Calculated properties

With binary-encounter-Bethe (BEB) theory on Hartree-Fock orbitals with an ωB97M-V threshold, we obtain for gaseous InH3(NHMe2) (name: (dimethylamine)trihydridoindium) (remark: this method missed its lab check) a peak total electron-impact ionization cross section of 13.2 Å².
With r2SCAN, we obtain for polar orthorhombic (Pca21) Hf0.5Zr0.5O2 with Ca on 3.12% of the cation sites and Ta on 6.25% of the cation sites (unstressed, disorder represented by a single Zr15Hf14Ta2CaO64 quasirandom cell) a mean static permittivity (at fixed strain) of 24.2, a static permittivity along the long axis a (at fixed strain) of 21.0, a static permittivity along b (at fixed strain) of 26.6 and a static permittivity along the polar axis c (at fixed strain) of 25.0.
With r2SCAN ΔSCF on HSE06 geometries, we obtain for a Si atom (bonded to 2 O at 1.63 to 1.65 Å and 2 Si at 2.36 to 2.38 Å; bonded to the added O; 0.4 Å into the Si from the Si/SiO2 interface at the channel's lower face) at a Si dangling bond (backed by two Si and one O) with added OH (charge 0; 0.7 Å into the amorphous SiO2 from the Si/SiO2 interface at the channel's lower face) in a stack of La-doped HfO2/SiO2 bilayer on the Si(001) substrate (remark: atoms' shifts narrowly missed their lab check; one small model of the interface; the frozen core made Si's shifts 12% too large in test molecules) a core-level Si 2p binding-energy shift (relative to the same atom without the defect) of 0.46 eV.
With ωB97M-V//ωB97X-D3(BJ), we obtain for the gas-phase oxidative addition CuCp + SiH2Cl2 → CuH(SiHCl2)Cp (remark: this method missed its lab check on activation energies; part of the path wasn't followed, so the barrier may be higher) a transition-state enthalpy at 298 K (relative to the separated reactants, triplet path) of 179.0 kJ/mol.
With DD-RSH-CAM, we obtain for lithium on the germanium site (Li_Ge) in cristobalite-like germanium diselenide in I-42d (remark: this charge state isn't settled) a distance from the Li atom to its nearest neighbour, Se (charge -1) of 2.40 Å, a displacement of the Li atom from the lattice site (charge -1) of 1.81 Å, a distance from the Li atom to its nearest neighbour, Se (charge -3) of 2.47 Å and a displacement of the Li atom from the lattice site (charge -3) of 0.03 Å.
Calculations on the etch step (*O)3SiF + PF5(g) → (*O)2SiF2 + *OPF4 (PF5 breaking the Si-O back bond) on amorphous SiO2 with 4.1 OH per nm² (at the Si that starts bonded to F at 1.58, O at 1.60, O at 1.61 and O at 1.63 Å, whose 1.60 Å bond breaks, 1.45 nm² cell) with HSE06-D3(BJ)//r2SCAN+rVV10 (remark: not checked against measurements; one patch of a glass that a learned potential made; one site of one small amorphous model; the reference surface relaxed to a lower form; the surface is metastable, as it has a lower form) yield an adsorption energy before reaction (negative if bound) of -0.45 eV, a reaction energy (from the separated reactants to the product) of 0.16 eV and a reaction energy (from the separated reactants to the product, at the best site found) of -1.54 eV.
With r2SCAN+rVV10, we obtain for the etch step (*N)SiF3 + HCl(g) → *NH + SiClF3(g) (HCl breaking the last Si-N back bond; once the site has reacted with 2 HF; the site also has a dative bond to *NH2) on β-Si3N4(10-10) slab capped with 4.5 NH2/nm² and 4.5 NH/nm² (cell area 1.32 nm²) a highest occupied level of the slab (before the step, relative to vacuum) of -4.98 eV, a lowest unoccupied level of the slab (before the step, relative to vacuum) of -0.89 eV, a highest occupied level of the slab (after the step, with any gaseous product gone, relative to vacuum) of -4.73 eV and a lowest unoccupied level of the slab (after the step, with any gaseous product gone, relative to vacuum) of -0.75 eV.
With r2SCAN+rVV10//rev-vdW-DF2, we obtain for the reaction SiF3CH3* → SiF2CH3* + F* on Si/Ti-terminated C54-TiSi2(131) (axes a < b < c) (remark: the same calculation in rev-vdW-DF2 missed its lab check; DFT didn't follow the whole path) an activation barrier from the adsorbed reactant of 0.32 eV and an energy of the transition state relative to the gas-phase reactant of -0.59 eV.
With HSE06+rVV10 on r2SCAN+rVV10 geometries, we obtain for Cd single atom on free-standing 1L h-BN with a four-atom vacancy cluster (one N plus three neighbours) whose 6 rim atoms are substituted by O (remark: not checked against measurements) a barrier to pass through the sheet from where it lands of 1.83 eV.
With PBEsol on rescaled r2SCAN geometries, we obtain for a freestanding NW (wire axis ∥ [110], D = 0.46 nm) of PtAl2 (platinum dialuminide) in Fm-3m (modeled as a periodic Al3Pt cell of 4 atoms) a density of states at the Fermi level of 0.849 states/(eV atom).
Calculations on an O atom (bonded to 1 In and 3 Zn; 3.39 Å from the defect) at an O vacancy (charge +2; the missing O was bonded to 4 Zn; nearest metals Zn at 1.9 Å, Zn at 2.0 Å, Zn at 2.2 Å, Zn at 2.5 Å and Zn at 3.4 Å) in amorphous multicomponent oxide with In, Ga and Zn cations in a mole ratio of 1:1:4 with HSE06 on r2SCAN geometries (remark: such values missed their lab check; a learned potential made the glass; includes a lasting rearrangement of the glass) yield a quadrupole coupling C_Q of ¹⁷O of -1.95 MHz.
With r2SCAN with semicore states, we obtain for a Ga atom (bonded to 5 O at 1.85 to 2.29 Å) in amorphous Ga-Zn-O with Ga:Zn = 1:5 (pristine structure from quench run 6) (remark: such values missed their lab check; a learned potential made the glass) a quadrupole coupling C_Q of ⁷¹Ga of -14.2 MHz.
With a mean-field microkinetic model on optB88-vdW//rev-vdW-DF2 (worse than guessing on published processes), we obtain for thermal ALD of Ni on Ni(111) from Ni(iPr-dad)2, then HCHO (doses: 10 Pa for 2 s then 100 Pa for 10 s, with 5 s purges, iPr-dad: 1,4-diisopropyl-1,4-diazabutadiene) (remark: this model missed its lab check; the model has no sink for the precursor's carbon, so any that stays limits growth; no growth of Ni, with solid C favoured; that may be false, as this functional puts deposition too far uphill) a net Ni growth per cycle (100 °C) of 0.00 atoms/nm², a net Ni growth per cycle (200 °C) of 0.00 atoms/nm², a net Ni growth per cycle (300 °C) of 0.015 atoms/nm² and a net Ni growth per cycle (400 °C) of 0.00 atoms/nm².
Calculations on a cobalt interstitial (Co_i) in diamond cubic silicon (charge 0, spin 1/2, about D3d symmetry, nucleus: Si with 4 Si at 2.36 Å, 5.88 Å from the atom with the most spin, mean of 2 alike) with PBEsol on HSE06 geometries (remark: not HSE06's ground state; another electronic state than HSE06's; not a gapped ground state in this method; the isotropic part lacks core polarization) yield an isotropic ²⁹Si hyperfine coupling a of 7.00 MHz and an axial ²⁹Si hyperfine coupling b (A∥ = a + 2b) of 0.21 MHz.
With PBE0-D3(BJ)//ωB97X-D3(BJ), we obtain for the gas-phase reaction between CrO2Cl2 and SiH2Cl2 yielding the addition product CrO(SiH2ClO)Cl3 (remark: not checked against measurements) a reaction enthalpy at 298 K of 67.4 kJ/mol.
Calculations on a complex of carbon on the oxygen site and scandium on the hafnium site (C_O–Sc_Hf) in ordered Hf0.5Zr0.5O2 in Pc (polar orthorhombic phase, Hf and Zr in alternate (001) planes, charge 0, spin 1/2, on the O site with 2 Hf and 1 Zr at a mean 2.11 Å, about C1 symmetry, nucleus: Hf with 6 O at 2.09 to 2.39 Å and 1 C at 2.23 Å, 2.23 Å from the atom with the most spin) with r2SCAN on HSE06 geometries (remark: this charge is never the stable one) yield a net spin on the atom (in its Voronoi cell) of 0.081 electrons.
With DD-r2SCAN, we obtain for Si on Al's site next to interstitial H in α-Al2O3 in R-3c (net spin 0 μB at charge 0 and 1 μB at charge -1) a mass-weighted displacement ΔQ between the charge states (0/-1) of 1.58 amu^½ Å and a largest displacement of an atom between the charge states (0/-1) of 0.16 Å.
Calculations on interstitial Co in amorphous ZrSiO4 (+2 charge state, average over supercells) with HSE06 on r2SCAN geometries (remark: not checked against measurements; a learned potential made the glass) yield a barrier to migrate 10 Å from its lowest site of 1.82 eV.
With PBE0-D3(BJ)/SMD//B3LYP-D4, we obtain for the aqueous cleavage of the Si-O bond of Si(CH3)(OH)2-OSiH3 (a cluster model of a low-k organosilicate) by acetic acid (associative attack at 1 molar etchant, with 3 more water molecules included explicitly) (remark: this method missed its lab check) a Gibbs energy of the reactant complex relative to the separated reactants (25 °C) of 10.5 kJ/mol, a Gibbs energy of the first transition state relative to the separated reactants (Si-O forms and H transfer, 25 °C) of 77.4 kJ/mol, a Gibbs energy of the intermediate relative to the separated reactants (adduct, 25 °C) of 79.4 kJ/mol, a Gibbs energy of the second transition state relative to the separated reactants (Si-O breaks, 25 °C) of 85.1 kJ/mol and a Gibbs energy of the product complex relative to the separated reactants (25 °C) of 42.7 kJ/mol.
With PBEsol, we obtain for randomly distributed substitutional W on Ir sites in IrAl in Pm-3m (c = 2.8/100 per lattice site, or 6% relative to Ir sites only) a typical distance from W to the nearest W of 4.40 Å, a typical distance from W to the nearest Ir of 3.02 Å, a typical distance from W to the nearest Al of 2.58 Å, a typical distance from Ir to the nearest Ir of 2.97 Å, a typical distance from Ir to the nearest Al of 2.58 Å and a typical distance from Al to the nearest Al of 2.98 Å.
Calculations on the reaction SiH2Cl2 → SiH2Cl* + Cl* (dissociative adsorption) on anatase TiO2(101), bare (cell area 1.16 nm²) with r2SCAN+rVV10 yield a highest occupied level of the slab (before the step, relative to vacuum) of -7.85 eV and a lowest unoccupied level of the slab (before the step, relative to vacuum) of -4.97 eV.
With PBEsol, we obtain for a CuInP2S6-type CuInP2Se6 monolayer (biaxial strain ε = -1%, optimized from a polar starting geometry, P↑) (remark: not checked against measurements) a valence band maximum relative to the vacuum above of -5.278 eV and a conduction band minimum relative to the vacuum above of -4.251 eV.
Calculations on Ge self-diffusion along the Σ9 (221)[1-10] symmetric tilt grain boundary in diamond-cubic Ge (charge 0) with DD-PBE0 (remark: not checked against measurements; its electronic state is unsure) yield an activation energy including any defect formation (along [11-4]) of 3.08 eV.
With r2SCAN, we obtain for N substituting for O near the interface of Al2O3 on Al0.25Ga0.75N(0001) (4.5 Å deep in a-Al2O3 on N-face Al0.25Ga0.75N (000-1), interface 2, 3 Al neighbours) (remark: one site in one model; the same calculation in HSE06 missed its lab check) a transition level above valence band of Al0.25Ga0.75N (+1/0) of 0.57 eV and a transition level above valence band of Al0.25Ga0.75N (0/-1) of 1.36 eV.